Simulation summary

According to N12, NiGeO₃(0001) surface (space group R-3, no. 148) (9.1 Å thick) has a CBM depth below vacuum of 4.5 eV.